With PBEsol, we obtain for the band of the bend of OH bonded to Mo and Si (the higher in wavenumber of 2 such; one mode per cell) at the reacting site after the step O-H* + MoO2Cl2 → O-MoO2Cl* + HCl on OH-functionalized 4H-SiC(0001) with one group per top-layer Si atom (computational cell 1.0 nm² in area) (remark: not checked against measurements; an idealized termination; the product may have lower forms; rough, from few k-points) an infrared intensity (per cell, summed over both in-plane directions) of 470 km/mol.

With TASK on r²SCAN+rVV10 geometries, we obtain for ferroelectric orthorhombic (Pca2_1) Hf0.5Zr0.5O2(111) sandwiched between short-circuited Rh(111) electrodes (6 cation planes thick, ordered alloy, fcc Rh strained to fit the film, abrupt single-domain model, polarization counted from cubic fluorite, with 1 O added for each outermost cation at its top interface) (remark: not checked against measurements; such voltages were far off in lab checks, mostly with the wrong sign) a built-in voltage (top electron barrier minus bottom, at zero displacement field) of 0.83 V.

Calculations on a near-interface V_O plus H for Al2O3 on As-terminated In0.5Ga0.5As(001) (in amorphous Al2O3, 2.8 Å from interface 1, where the upper (001) face of In0.5Ga0.5As, terminated by As, meets Al2O3) with HSE06 (remark: one site in one model) yield a net spin moment (charge state +1) of 0.00 μB, a length of the H atom's shortest bond, to Al (charge state +1) of 1.792 Å and an intrinsic atomic orbital (IAO) charge of the H atom (charge state +1) of -0.25 e.

With LAK on r²SCAN geometries, we obtain for an O atom (bonded to 4 Zn; 3.08 Å from the defect) at an O vacancy with one H 2.6 Å away (charge -1; as H on metal; the missing O was bonded to 1 Ga and 2 Zn; the metals nearest to the vacant site are Zn at 1.4 Å, Zn at 1.5 Å, Zn at 1.8 Å, Ga at 2.5 Å and Zn at 2.9 Å) in amorphous Ga-Zn oxide (Ga:Zn = 1:5) (remark: such values missed their lab check; a learned potential made the glass; it may ionize in a larger cell; metals trap two of the electrons, and in HSE06 such forms are almost never as stable as charge +1) a quadrupole coupling C_Q of ¹⁷O of -1.79 MHz.

Calculations on the gas-phase reaction MoCp2 + Si(NH2)(OSiH3)3 → MoH(NHSi(OSiH3)3)Cp2 (second reactant: a molecular model of an amino group on oxide; surface modeled: silicon oxynitride) with transition-state theory with Eckart tunneling on r²SCAN-D4//ωB97X-D3(BJ) (remark: not checked against measurements; needs a change of spin, so may be far slower; another path, which needs no crossing of spins, may set the rate) yield a log10 of the rate constant in cm³ molecule⁻¹ s⁻¹ (100 °C, singlet path, high-pressure limit) of -21.2, a log10 of the rate constant in cm³ molecule⁻¹ s⁻¹ (200 °C, singlet path, high-pressure limit) of -20.6, a log10 of the rate constant in cm³ molecule⁻¹ s⁻¹ (300 °C, singlet path, high-pressure limit) of -20.1 and a log10 of the rate constant in cm³ molecule⁻¹ s⁻¹ (400 °C, singlet path, high-pressure limit) of -19.7.

Calculations on an In atom (bonded to 6 O; 3.62 Å from the defect) at an O vacancy with one H 3.6 Å away (charge -1; as H on metal; the missing O was bonded to 3 In and 1 Ga; the metals nearest to the vacant site are Ga at 1.3 Å, In at 1.7 Å, In at 2.6 Å, In at 2.6 Å and In at 3.7 Å) in amorphous In-Ga oxide (In:Ga = 3:1) with HSE06 on r²SCAN geometries (remark: such values missed their lab check, which had only other elements; a learned potential made the glass; metals trap two of the electrons, and in HSE06 such forms are almost never as stable as charge +1) yield a quadrupole coupling C_Q of ¹¹⁵In of -129 MHz.

With BEEF-vdW on rev-vdW-DF2 geometries, we obtain for an ordered monolayer of the sulfonic acid C18H38O3S (R-SO3H → RSO3* + ½ H2, R = octadecyl) on bare Rh(111) (remark: this kind of calculation missed its lab check) a packing density with the lowest energy per molecule (out of 3.22, 4.02 and 4.6) of 3.22 molecules/nm².

Calculations on the reaction O-H* + TiCl4 → O-TiCl3* + HCl (first ligand exchange) on GaAs(110) with adsorbed OH (one per top Ga) and H (one per top As) (slab model with a 1.35 nm² lateral cell) with transition-state theory on ωB97M-V//r²SCAN+rVV10 (remark: r2SCAN+rVV10 missed its lab check on barriers; a lower path may exist) yield a log10 of the rate constant of crossing the barrier in s⁻¹ (from the adsorbed state, 100 °C) of 5.0, a log10 of the rate constant of crossing the barrier in s⁻¹ (from the adsorbed state, 200 °C) of 6.7, a log10 of the rate constant of crossing the barrier in s⁻¹ (from the adsorbed state, 300 °C) of 7.8 and a log10 of the rate constant of crossing the barrier in s⁻¹ (from the adsorbed state, 400 °C) of 8.6.

Calculations on the gas-phase protonolysis TS for ReF6 + N2H4 → Re(NH2NH)F5 + HF (reaction path with 2S+1 = 2) with ωB97X-D3(BJ) yield a Re-F distance (breaking bond) of 2.15 Å, a Re-F Mayer bond order (breaking bond) of 0.52, a H-N distance (breaking bond) of 1.20 Å, a H-N Mayer bond order (breaking bond) of 0.54, a Re-N distance (forming bond) of 2.08 Å and a Re-N Mayer bond order (forming bond) of 1.35.

With HSE06 on r²SCAN geometries, we obtain for a Ga atom (bonded to 4 O; 3.98 Å from the defect) at interstitial H (charge +1; as a hydroxyl; nearest metals Ga at 2.3 Å, Ga at 2.8 Å, Ga at 2.9 Å, Zn at 2.9 Å and Ga at 3.1 Å) in amorphous Ga-Zn-O with Ga:Zn = 5:1 (remark: such values missed their lab check; a learned potential made the glass) a quadrupole coupling C_Q of ⁷¹Ga of 31.1 MHz.

Calculations on an ordered monolayer of the alkyne C8H6 (R-C≡CH → RCC* + ½ H2, R = phenyl) on clean gold (111) surface (surface density 3.92 molecules per nm², 2 in each cell) with optB88-vdW on rev-vdW-DF2 geometries (remark: not checked against measurements; without the herringbone reconstruction) yield a reaction energy per molecule (from the uncoated surface and the gas, negative if favourable) of -0.24 eV.

Calculations on the reaction SiHCl3(g) → SiCl3* + H* (dissociative adsorption) at facing atoms of two dimer rows (bare Si and bare Si) on (2×1) Si(001) at zero adsorbate coverage (simulation box cross-sectional area: 2.36 nm2) with HSE06-D3(BJ)//r²SCAN+rVV10 (remark: r2SCAN+rVV10 missed its lab check on barriers; a bare dimer is flat rather than buckled in some state; a spin crossing wasn't calculated) yield an activation barrier (from the adsorbed state) of 0.91 eV, a transition-state energy (relative to the separated reactants) of 0.31 eV, a reverse barrier of 2.65 eV and an overall barrier (largest rise from any state to a later one) of 0.91 eV.

Calculations on the ligand transfer F* + Al(C2H5)3 → C2H5* + AlF(C2H5)2, which hands C2H5 to a top Al atom (originally bonded to 3 O and 3 F) on α-Al2O3(0001) slab with a fluorinated surface holding 15.3 F per nm² (periodic surface cell, 1.37 nm² in area) with ωB97M-V//r²SCAN+rVV10 (remark: not checked against measurements; a surface atom is also pulled from its site) yield a reaction energy (from the separated reactants to the adsorbed products, before desorption) of 0.14 eV.

Calculations on N on O's site next to a vacancy of Y in cubic Y2O3 (space group Ia-3) (charge +2, on the Y site with 6 O at 2.25 to 2.33 Å, atom: Y with 5 O at 2.17 to 2.28 Å, 2.4 Å from the defect) with r²SCAN ΔSCF (remark: such values missed their lab check, which had only other elements) yield a core-level Y 3d binding-energy shift (relative to the same site in the perfect crystal) of 0.78 eV, a core-level Y 3d binding-energy shift (relative to the mean over Y's sites in the perfect crystal) of 0.76 eV, an initial-state part of the Y 3d shift (relative to the same site in the perfect crystal) of 0.83 eV and a final-state (screening) part of the Y 3d shift (relative to the same site in the perfect crystal) of -0.05 eV.

With r²SCAN with half a core hole, we obtain for an O atom (neighbours Ga at 1.84 Å (which has 5 O), Ga at 1.88 Å (4 O), Zn at 1.96 Å (4 O)) in amorphous Ga-Zn-O with Ga:Zn = 1:1 (defect-free quenched configuration #3, spectral broadening 1 eV, measured ZnO peak used as the energy calibration standard) (remark: not checked against measurements; a learned potential made the glass) a peak cross-section of the O K-edge absorption (1st of 3 peaks) of 0.69 Mb, a peak cross-section of the O K-edge absorption (2nd of 3 peaks) of 1.07 Mb and a peak cross-section of the O K-edge absorption (3rd of 3 peaks) of 1.00 Mb.

With rev-vdW-DF2, we obtain for CH3NCH on the (111) surface of platinum a net Bader charge on the adsorbate of 0.04 e, a work function change on adsorption (one adsorbate per 1.29 nm²) of -0.91 eV and a highest harmonic wavenumber of the adsorbate of 3021 cm-1.

With G0W0@ωB97X-D3(BJ)//ωB97X-D3(BJ), we obtain for gaseous TaCl3(NH2) (name: amidotrichlorotantalum) (remark: not checked against measurements) a binding energy of occupied level 13 (counted from the highest, with levels of like energy grouped) of 26.9 eV.

With HSE06 ΔSCF, we obtain for an O atom (bonded to 2 Si at 1.63 Å with an angle of 144°; 3.1 Å from the defect's centre; 1.0 Å into the Si from the interface) at a Si dangling bond (backed by three Si, a model of the Pb1 centre) with B in place of the Si (charge -1; spin moment 1 μB; 1.0 Å into the Si from the interface) in a stack of SiO2 on Si(001) (remark: atoms' shifts narrowly missed their lab check; one small model of the interface; the mean of any spin-split line) a core-level O 1s binding-energy shift (relative to the same atom without the defect) of -0.82 eV.

Calculations on the etch step *In + *OH + HF(g) + NH3(g) → *In-F + H2O(g) + NH3(g) (HF turning OH into H2O, with NH3 as the proton's relay) on hydroxylated bixbyite In2O3(111) with 3.4 bridging OH per nm² (simulation box with 1.78 nm² in-plane area) with r²SCAN+rVV10 (remark: the saddle covers only a later part of the step) yield a calculated gap of the thin slab with its surface states (at the transition state) of 1.75 eV.

With HSE06 (relaxed in HSE06), we obtain for hydrogen interstitial defect in amorphous In-Sn-Zn oxide of metal composition In:Sn:Zn = 3:1:2 (remark: a learned potential made the glass; not checked against measurements; some of its traps are shallow in r2SCAN, and may ionise in a larger cell) a standard deviation over sites of the energy as a hydroxyl beside two trapped electrons less that as a hydride (charge -1) of 0.38 eV.

Calculations on the band of the twist of CH2 bonded to two C (mixed with the twist of CH2 bonded to C and Si; one mode per cell) at the reacting site before the step O-H* + O-Si(nPr)Cl2* → (O)2Si(nPr)Cl* + HCl (earlier: Si(nPr)Cl3 binds at O-H and loses Cl as HCl) on a-SiO2 with 4.1 surface OH sites per nm² (computational cell 1.5 nm² in area) with PBEsol (remark: not checked against measurements; one small patch, and a learned potential made the glass) yield an infrared intensity (per cell, field normal to the surface) of 0.3 km/mol.

Calculations on a F atom occupying an O lattice site (F_O) in quartz-type GeO2 (net magnetization 1 μB (q = 0), 0 μB (q = -1), metastable geometry for q = 0) with HSE06 (remark: one charge is never the lowest (negative U); it has rearranged away from the named sites) yield a mass-weighted displacement ΔQ between the charge states (0/-1) of 10.52 amu^½ Å and a largest displacement of an atom between the charge states (0/-1) of 0.94 Å.

Calculations on the surface reaction Si3H8_ad → SiH3SiHSiH3_ad + H_ad on Si-terminated WSi2(112) (tetragonal phase) in the presence of 6.4 coadsorbed Br per nm² (slab area 1.24 × 10⁻¹⁴ cm² per cell) with harmonic transition-state theory on rev-vdW-DF2 (remark: this method missed its lab check on clean surfaces' barriers; the surface itself rearranges; the layer has a lower arrangement that the search missed; the layer rearranges into a higher form than its reference, and a lower one may exist) yield a log10 of the forward rate constant in s⁻¹ (200 °C) of 0.8, a log10 of the forward rate constant in s⁻¹ (300 °C) of 2.6 and a log10 of the forward rate constant in s⁻¹ (400 °C) of 3.9.

Calculations on a Zn atom (bonded to 4 O at 1.97 to 2.00 Å) in amorphous In-Zn oxide (In:Zn = 1:2) (defect-free, quenched sample 5) with r²SCAN (remark: such values missed their lab check; a learned potential made the glass) yield a quadrupole coupling C_Q of ⁶⁷Zn of 16.7 MHz and a field-gradient asymmetry η of 0.84.